Formula	Symmetry	Case	Theory	Remark	Result
inverse spinel magnesium gallate	P4$_1$22	N incorporated on the O sublattice, site 8d at 0.26 0.49 0.99	r²SCAN with HSE06 band edges	-	(+1/0) defect level above the top of the valence band 1.28 eV; (+1/0) defect level below the bottom of the conduction band 3.47 eV; (0/-1) defect level above the top of the valence band 2.57 eV; (0/-1) defect level below the bottom of the conduction band 2.18 eV
Lu$_2$Si$_2$O$_7$ (lutetium pyrosilicate)	C2/m	Al incorporated on the Si sublattice	r²SCAN with HSE06 band edges	-	(0/-1) defect level above the top of the valence band 1.35 eV; (0/-1) defect level below the bottom of the conduction band 5.19 eV
Rb$_6$InP$_3$S$_{14}$	C2/c	H interstitial	DFT-HSE06	further charges may be stable	(+1/-1) defect level above the top of the valence band 1.90 eV; (+1/-1) defect level below the bottom of the conduction band 1.16 eV
zircon-type hafnium silicate	-	Hf monovacancy	PBE0	the host may rearrange around v_Hf(+2); the host may rearrange around v_Hf(+1)	(+2/+1) defect level above the top of the valence band 1.10 eV